LAK on r²SCAN geometries gives a Zn atom (bonded to 5 O; 3.22 Å from the defect) at interstitial H (charge -1; as H on metal; nearest metals Zn at 1.9 Å, In at 1.9 Å, Zn at 1.9 Å, Zn at 3.2 Å and Zn at 3.2 Å) in amorphous In-Zn oxide (In:Zn = 1:2) (remark: such values missed their lab check; a learned potential made the glass; usually not the lowest form at this charge; includes a lasting rearrangement of the glass) a QCC C_Q for Zn-67 of 17.5 MHz.
LAK on r²SCAN geometries predicts that a Zn atom (with a share of the trapped electrons; neighbours O at 1.99, 2.02 and 2.05 Å; nearest metal In at 2.74 Å; 3.77 Å from the defect) at interstitial H (charge -1; as a hydroxyl; nearest metals Zn at 2.4 Å, Zn at 2.5 Å, Zn at 2.7 Å, Zn at 2.8 Å and In at 2.8 Å) in amorphous indium-zinc oxide (1:5 In:Zn) (remark: such values missed their lab check; a learned potential made the glass; it may ionize in a larger cell; metals trap two of the electrons, and in HSE06 such forms are almost never as stable as charge +1; includes a lasting rearrangement of the glass) has a QCC C_Q for Zn-67 of 14.1 MHz and an electric field gradient asymmetry parameter of 0.10.
DFT-r2SCAN gives a Zn atom (bonded to 3 O and 1 H; to 4 O without the defect; 1.80 Å from the defect) at an O vacancy holding one H (charge -1; as H on metal; the missing O was bonded to 1 In, 1 Ga and 2 Zn; nearest metals Ga at 1.9 Å, Zn at 2.1 Å, In at 2.4 Å, Zn at 2.6 Å and In at 3.3 Å) in a-InGaZnO (In:Ga:Zn = 1:1:4) (remark: such values missed their lab check; a learned potential made the glass; it may ionize in a larger cell; metals trap two of the electrons, and in HSE06 such forms are almost never as stable as charge +1) a QCC C_Q for Zn-67 of -24.2 MHz and an electric field gradient asymmetry parameter of 0.81.
HSE06 on r²SCAN geometries predicts that a Zn atom (bonded to 5 O; 3.13 Å from the defect) at interstitial H (charge -1; as H on metal; nearest metals In at 1.8 Å, Zn at 1.9 Å, Zn at 2.5 Å, Zn at 3.0 Å and Zn at 3.0 Å) in a-InGaZnO (In:Ga:Zn = 1:3:6) (remark: such values missed their lab check; a learned potential made the glass; usually not the lowest form at this charge) has a QCC C_Q for Zn-67 of 36.2 MHz.